Computed values

| Compound | Space group | Method | Energy relative to the composition-weighted average of HfTiS3Se and HfTiTe3Se in their Cm forms [meV atom⁻¹] |
|---|---|---|---|
| HfTiTeS2Se | P1, no. 1 | r²SCAN+D3(BJ) | 27.60 |